Calculated properties

When Ga4Mo3Ti3 (space group #38) is calculated with LAK (remark: doubtful: it includes the strain energy of another functional's geometry), the formation energy from the elements is -0.31 eV per atom.

When Pd7PtGe4Si4 (space group Pm) is calculated with GGA-PBE (remark: doubtful: it includes the strain energy of another functional's geometry), the formation energy from the elements is -0.46 eV per atom.

We ran rev-vdW-DF2 on WHfMo2Se8 (space group Pmm2) and found that its formation energy from the elements is -0.70 eV per atom.

When a 2D form of 4Hc-TaSe2 (1L) is calculated with PBE+D3(BJ), the formation energy from the elements is -0.69 eV per atom.